DFT results

compound	symmetry	case	method	result
SnGe$_5$Si$_2$	Pmm2	neutral $\mathrm{V_{Ge}}$ (next to 3 Ge and 1 Si), 32-atom supercell, referenced to the pure elements	DFT (PBEsol)	formation energy 2.7 eV
BaB6	Pm-3m	neutral B interstitial, 28-atom cell	hybrid DFT (HSE06)	theoretical HOMO-LUMO energy gap ΔE$_{HL}$ 0.000 eV
BiSbO$_3$	P2$_1$	-	DFT (PBEsol)	E$_{form}$ -1.3 eV per atom
Zn$_5$S$_2$SeTe$_2$ (11$\bar{2}$0)	R3m	t$_{film}$ = 8.1 Å	N12	electron affinity (EA) 3.3 eV
In2AlN3	Cm	Si substituting for Al (site 1 of 2), 16.7% Si	DFT (r2SCAN)	a 12.36 Å; lattice constant b 3.370 Å; c-axis lattice parameter 8.188 Å; average bond length at the dopant site (4 nearest neighbors) 1.820 Å; change in cell volume per atom -0.103 %
CaYPt$_2$	P4/mmm	neutral $\mathrm{Pt_{Y}}$, 32-site supercell	r2SCAN+SOC	DOS near E$_F$ (about ±0.4 eV) 0.389 states/eV per atom
UPtGe	Imm2	(100) surface, 4.3 Å film	DFT (r2SCAN)	net magnetic moment μ 1.0 μ_B/atom
CdSnO$_3$ (cadmium metastannate)	R3c	-	MACE-MPA-0 (machine-learned potential)	atomic volume 13 Å3/atom